{"formula": "SnGe2", "sg": "C2/m", "xc": "GGA-PBEsol", "minimum interatomic distance excluding H atoms [Å]": 2.466}